Simulation summary

crystal & system & method & remark & core-level Hf 4f7/2 binding-energy shift (relative to the substrate's own line) [eV] \\
\hline
pristine monoclinic HfO$_{2}$($\bar{1}$11) & surface Hf atom (bonded to 5 O, and to F of the adsorbate; 1.2 Å below the adsorbate-free surface's top heavy atom) beside reacted ClF3 (split into ClF (on O) and 2 × F (on Hf)), coverage 0.76 per nm² & PBEsol ΔSCF on r2SCAN+rVV10 geometries & its lab check passed, but had no case like this; other products may be lower; less sure for a transition metal in a compound & 0.35 \\